{"formula": "ScMnSi", "sg": "P4/nmm, No. 129", "xc": "r²SCAN", "E_f [eV per atom]": -0.65}
{"formula": "Ba4Sc2Cr4HfV2As2O8", "sg": "P4/mmm, No. 123", "xc": "r²SCAN", "E_f [eV per atom]": -2.29}
{"formula": "ZrTi3Mn4Fe4", "sg": "P-4m2, No. 115", "xc": "r²SCAN", "E_f [eV per atom]": -0.14}
{"formula": "Mn3GaSiTe6", "sg": "P31c, No. 159", "xc": "r²SCAN", "E_f [eV per atom]": -0.38}
{"formula": "Fe6Al5Ge", "sg": "P2/m, No. 10", "xc": "r²SCAN", "E_f [eV per atom]": -0.15}
{"formula": "Hf5MoN6", "sg": "C2/m", "xc": "r²SCAN", "E_f [eV per atom]": -1.64}
{"formula": "Ce2MnSe4", "sg": "P21, No. 4", "xc": "r²SCAN", "E_f [eV per atom]": -1.80}
{"formula": "Mg2SiO4", "sg": "I4/mmm, No. 139", "xc": "r²SCAN", "E_f [eV per atom]": -2.69, "expt.": "Mg2SiO4 (Pnma): formation enthalpy = -2174 kJ/mol (298 K)"}
{"formula": "Lu6MgSnO12", "sg": "R-3", "xc": "HSE", "E_f [eV per atom]": -3.25}
{"formula": "CeTiGe2", "sg": "P21/c", "xc": "r²SCAN", "E_f [eV per atom]": -0.76}
{"formula": "ScAs3S6", "sg": "R-3m, No. 166", "xc": "r2SCAN+rVV10", "E_f [eV per atom]": -0.48}
{"formula": "BBi", "sg": "P-3m1", "xc": "r2SCAN+rVV10", "E_f [eV per atom]": 0.07}